First-principles data

SrBi$_2$O$_6$ (space group P$\bar{3}$1m, #162) | derived from DFT (r2SCAN) | starting DFT (r2SCAN) gap for G0W0 1.77 eV
corundum-type indium oxide (space group R$\bar{3}$c, #167) | derived from DFT (r2SCAN) | starting DFT (r2SCAN) gap for G0W0 1.85 eV
Y2Si2O7 (space group Fd-3m) | derived from DFT (r2SCAN) | starting DFT (r2SCAN) gap for G0W0 5.57 eV
Y2(SeO3)2(SeO4) (space group C2/c) | derived from DFT (r2SCAN) | starting DFT (r2SCAN) gap for G0W0 4.05 eV
wurtzite-kesterite copper zinc silicon sulfide | derived from DFT (r2SCAN) | starting DFT (r2SCAN) gap for G0W0 2.09 eV
Tl8S3I2 (space group C2/m) | derived from DFT (r2SCAN) | starting DFT (r2SCAN) gap for G0W0 1.19 eV
perovskite dysprosium orthogallate | derived from DFT (r2SCAN) (remark: 4f levels left out) | starting DFT (r2SCAN) gap for G0W0 4.78 eV
Cs$_2$Ca$_3$I$_8$ (space group C2/m, #12) | derived from DFT (r2SCAN) | starting DFT (r2SCAN) gap for G0W0 4.48 eV